Nb3Sb/amorphous HfO2 stack | r2SCAN meta-GGA (remark: a learned potential made the glass) | work function Φ of the detached electrode: 3.891 eV | unrelaxed W_sep: 1.226 J m⁻²